Pb2CGe in P-4m2 | rev-vdW-DF2 | E_f 1.00 eV per atom
GaNbC2 in P63mc, #186 | DFT (PBE) | E_f 0.31 eV per atom